Simulation summary

ordered BeTe0.25S0.75 in No. 6; r²SCAN+D3(BJ); calculated Eg: 2.06 eV
BaCd5 in No. 191; DFT (PBEsol); volume: 25.3 Å^3/atom